First-principles data

According to r²SCAN, a (110)-oriented CsCuO2 surface [Cmcm] has a semilocal electron affinity of 2.06 eV and a semilocal ionisation energy of 3.41 eV.
At the r²SCAN+rVV10 level, the (001) surface of Ag2SiS3 [P21/c] shows a semilocal electron affinity of 3.85 eV and a semilocal ionisation energy of 5.67 eV.
According to r²SCAN, a (10-1)-oriented Mg4TiN4 surface [P-1] has a semilocal electron affinity of 2.11 eV and a semilocal ionisation energy of 4.33 eV.
According to r²SCAN, the (110) surface of Bi2Ti4O11 [C2/m] has a semilocal electron affinity of 3.72 eV and a semilocal ionisation energy of 6.26 eV.